Compound  Method  Remark  Result
amorphous gallium-silicon-tellurium-sulfur (12 at.% Ga, 6 at.% Si, 59 at.% Te and 23 at.% S)  a learned potential  -  density ρ 4.729 g/cc; number density n 30.71 atoms/nm³; MCN 2.605
amorphous Sn/Al-doped In2O3 (8 cation % Sn and 7 cation % Al)  r2SCAN+rVV10  a learned potential made the glass  density ρ 6.704 g/cc; elastic modulus (E) 115 GPa; average cation coordination 5.63; average bond distance 2.138 Å; ΔE_f -1.88 eV/atom
amorphous Si-Al-K-O (cation ratio Si:Al:K = 50:29:21)  r2SCAN+rVV10  a learned potential made the glass  density ρ 2.336 g/cc; elastic modulus (E) 57.6 GPa; average cation coordination 4.72; average bond distance 2.088 Å; ΔE_f -2.99 eV/atom
amorphous Hf-Zr-Al-O (cation ratio Hf:Zr:Al = 67:25:8)  r2SCAN+rVV10  a learned potential made the glass  density ρ 8.146 g/cc; elastic modulus (E) 143 GPa; average cation coordination 6.33; average bond distance 2.100 Å; ΔE_f -3.67 eV/atom
amorphous Ta/Hf/La-doped Al2O3 (7 cation % Ta, 6 cation % Hf and 6 cation % La)  r2SCAN+rVV10  a learned potential made the glass  density ρ 4.462 g/cc; elastic modulus (E) 151 GPa; average cation coordination 4.97; average bond distance 1.916 Å; ΔE_f -3.29 eV/atom
cobalt-hafnium-boron glass (75 at.% Co, 14 at.% Hf and 11 at.% B)  DFT (r2SCAN)  a learned potential made the glass  density ρ 10.07 g/cc; average coordination number Z 12.2; average bond distance 2.537 Å; ΔE_f -0.0498 eV/atom
amorphous Si53Ca30Sr17 oxide  r2SCAN+rVV10  a learned potential made the glass  density ρ 3.076 g/cc; elastic modulus (E) 70.2 GPa; average cation coordination 5.12; average bond distance 2.117 Å; ΔE_f -3.19 eV/atom
amorphous Zn40In31Sn29 oxide  r2SCAN+rVV10  a learned potential made the glass  density ρ 6.462 g/cc; elastic modulus (E) 108 GPa; average cation coordination 5.24; average bond distance 2.075 Å; ΔE_f -1.70 eV/atom
amorphous Ta86Y14 oxide  r2SCAN+rVV10  a learned potential made the glass  density ρ 7.421 g/cc; elastic modulus (E) 97.5 GPa; average cation coordination 5.84; average bond distance 2.022 Å; ΔE_f -3.13 eV/atom
amorphous indium-antimony-tellurium (19 at.% In, 49 at.% Sb and 32 at.% Te)  r2SCAN+rVV10  a learned potential made the glass  density ρ 6.163 g/cc; elastic modulus (E) 29.8 GPa; average coordination number Z 3.22; average bond distance 2.926 Å; ΔE_f -0.0392 eV/atom
amorphous Y30.1Hf12.3O33.4N24.2  r2SCAN+rVV10  a learned potential made the glass  density ρ 6.478 g/cc; elastic modulus (E) 127 GPa; average cation coordination 5.62; average bond distance 2.260 Å; ΔE_f -2.89 eV/atom
amorphous SiO$_{1.263}$N$_{0.491}$  r2SCAN+rVV10  a learned potential made the glass  density ρ 2.543 g/cc; elastic modulus (E) 118 GPa; average cation coordination 3.98; average bond distance 1.664 Å; ΔE_f -2.32 eV/atom